Simulation summary

Crystal & System & Method & Remark & Result \\
\hline
an O vacancy near the interface of amorphous SiO2 on amorphous InGaZnO4 (model 2) & 3.0 Å into the amorphous SiO2 from interface 2, at a site bonded to 2 Si & HISS & one site in one model; a metastable level in HSE06; a nearby site is lower; a lower state of another sort isn't counted; the same calculation in HSE06 missed its lab check & thermodynamic charge-state transition energy (+1/0) measured from the valence band top of amorphous InGaZnO4 2.41 eV \\
amorphous In-Ga-Zn oxide (In:Ga:Zn = 2:2:1) & O atom (bonded to 1 In, 1 Ga and 2 Zn; 3.51 Å from the defect) at interstitial H (charge +1; as a hydroxyl; nearest metals Ga at 2.3 Å, Ga at 2.3 Å, Zn at 2.4 Å, Zn at 2.5 Å and In at 2.6 Å) & r2SCAN meta-GGA & such values missed their lab check; a learned potential made the glass; includes a lasting rearrangement of the glass & ¹⁷O quadrupole coupling constant (C_Q) 2.46 MHz; EFG tensor asymmetry 0.15 \\
substitutional Cl at an inner N site in a freestanding MoSi2N4 monolayer & - & r²SCAN+rVV10 & not checked against measurements & formation energy when neutral (from Cl2 gas and N2 gas) 3.89 eV \\
monoclinic HfO2(010) sandwiched between TiN(001) electrodes with an excess of 3.7 O atoms/nm² & added F atom (bonded to 2 Hf at 2.20 to 2.32 Å and 1 Ti at 2.21 Å; 2.0 Å into the monoclinic HfO2(010) from the electrode's outer plane) at F on O's site (2.0 Å into the monoclinic HfO2(010) from the electrode's outer plane) in a stack & r²SCAN ΔSCF & atoms' shifts narrowly missed their lab check; one small model of the interface; the oxide's binding energies are probably too high & F 1s XPS peak position in binding energy (EF = 0, calibrated to one measured peak) 686.28 eV \\